compound; space group; case; method; lowest zone-center optical phonon frequency (negative if imaginary) [cm^-1]
lanthanum silver oxysulfide; P3m1; +0.8% biaxial strain in the (0001) plane; PET-OMat-S (machine-learned potential); 25.71